Computed values

Task: estimate the r2SCAN meta-GGA result for BeAlB [F-43m].
Answer: heat of formation -0.09 eV/atom

Task: estimate the r2SCAN meta-GGA result for Mn₃C₂N [P6̄m2].
Answer: net magnetization 0.00 μB per atom